Calculated properties

formula	system	theory	remark	result
surface reaction Si3H8* → SiH3SiH2SiH2* + H* on CsCl-type RuSi (110), Ru/Si-terminated, carrying 12.3 F per nm² beforehand	lateral cell area: 0.97 nm²	rev-vdW-DF2	the layer has a lower arrangement that the search missed; the surface itself rearranges; counts from the reactant's rearranged layer; may include a further rebuilding of the surface	transition-state Si–H bond length for the bond being broken 2.85 Å; TS imaginary mode frequency with a frozen slab (absolute value) 563 cm⁻¹; net Bader charge of the adsorbate at the transition state 0.25 e; ZPE difference between transition state and initial state -0.04 eV
dissociation of adsorbed SiH4 into SiH3* and H* on Si-terminated NiSi2(111) bearing 5.2 CH2CHCH2 per nm²	lateral cell area: 1.15 nm²	rev-vdW-DF2	the layer has a lower arrangement that the search missed; the surface itself rearranges; the search may have missed a lower arrangement of the layer	transition-state Si–H bond length for the bond being broken 1.71 Å; TS imaginary mode frequency with a frozen slab (absolute value) 606 cm⁻¹; net Bader charge of the adsorbate at the transition state -0.14 e; ZPE difference between transition state and initial state -0.05 eV
Si3H8* → SiH3SiH2SiH2* + H* on NiSi(111) (Ni/Si-terminated) with 1.9 nm⁻² of preadsorbed acetylacetonate	1.54 nm² cell, acac: acetylacetonate	rev-vdW-DF2	-	transition-state Si–H bond length for the bond being broken 1.62 Å; TS imaginary mode frequency with a frozen slab (absolute value) 193 cm⁻¹; net Bader charge of the adsorbate at the transition state -0.18 e; ZPE difference between transition state and initial state -0.07 eV
the reaction SiH4* → SiH3* + H* on Ru(0001) precovered with 6.9 Cl per nm²	1.02 nm² cell	rev-vdW-DF2	-	transition-state Si–H bond length for the bond being broken 2.13 Å; TS imaginary mode frequency with a frozen slab (absolute value) 323 cm⁻¹; net Bader charge of the adsorbate at the transition state 0.25 e; ZPE difference between transition state and initial state -0.03 eV
reaction Si2H6* → SiH3SiH2* + H* on Si-terminated IrSi(011) (axes b < a < c) precovered with 4.4 PF3 per nm²	lateral cell area: 1.57 nm²	rev-vdW-DF2	the saddle has no imaginary mode on a rigid slab	transition-state Si–H bond length for the bond being broken 1.60 Å; net Bader charge of the adsorbate at the transition state 0.18 e; ZPE difference between transition state and initial state 0.00 eV
the reaction Si3H8* → SiH3SiHSiH3* + H* on Si-terminated CoSi2(111) precovered with 2.7 Me-amd per nm²	1.49 nm² cell, Me-amd: N,N'-dimethylacetamidinate	rev-vdW-DF2	the layer has a lower arrangement that the search missed; the surface itself rearranges; the layer rearranges into a higher form than its reference, and a lower one may exist	transition-state Si–H bond length for the bond being broken 1.70 Å; TS imaginary mode frequency with a frozen slab (absolute value) 371 cm⁻¹; net Bader charge of the adsorbate at the transition state -0.48 e; ZPE difference between transition state and initial state -0.12 eV
dissociation of adsorbed SiH3Cl into SiH2Cl* and H* on Si-terminated WSi2(112) (tetragonal phase) bearing 4.0 N(CH3)2 per nm²	lateral cell area: 1.24 nm²	rev-vdW-DF2	-	transition-state Si–H bond length for the bond being broken 1.63 Å; TS imaginary mode frequency with a frozen slab (absolute value) 181 cm⁻¹; net Bader charge of the adsorbate at the transition state -0.24 e; ZPE difference between transition state and initial state -0.08 eV
the reaction SiH3Cl* → SiH2Cl* + H* on Si-terminated Mo3Si(110) precovered with 3.7 PF3 per nm²	1.35 nm² cell	rev-vdW-DF2	the layer rearranges into a higher form than its reference, and a lower one may exist	transition-state Si–H bond length for the bond being broken 2.39 Å; TS imaginary mode frequency with a frozen slab (absolute value) 473 cm⁻¹; net Bader charge of the adsorbate at the transition state -0.49 e; ZPE difference between transition state and initial state -0.07 eV
SiH2I2(ads) → SiHI2(ads) + H(ads) on C54-TiSi2(131) (Si/Ti termination, a < b < c)	-	rev-vdW-DF2	it probably has a faster way to split	transition-state Si–H bond length for the bond being broken 2.12 Å; TS imaginary mode frequency with a frozen slab (absolute value) 692 cm⁻¹; net Bader charge of the adsorbate at the transition state -1.02 e; ZPE difference between transition state and initial state -0.09 eV
reaction SiH4* + I* → SiH3* + HI* on Mo/Si-terminated tetragonal MoSi2(110)	-	rev-vdW-DF2	-	transition-state Si–H bond length for the bond being broken 2.85 Å; TS H···I distance (bond formation) 1.76 Å; TS imaginary mode frequency with a frozen slab (absolute value) 38 cm⁻¹; net Bader charge of the adsorbate at the transition state -0.53 e; ZPE difference between transition state and initial state -0.03 eV
reaction SiH3N(CH3)2* → SiH2N(CH3)2* + H* on Si-terminated MnP-type RhSi(011) (axes b < a < c) precovered with 3.8 CH2CHCH2 per nm²	lateral cell area: 1.58 nm²	rev-vdW-DF2	the layer has a lower arrangement that the search missed; the layer rearranges into a higher form than its reference, and a lower one may exist	transition-state Si–H bond length for the bond being broken 1.98 Å; TS imaginary mode frequency with a frozen slab (absolute value) 210 cm⁻¹; net Bader charge of the adsorbate at the transition state 0.07 e; ZPE difference between transition state and initial state -0.03 eV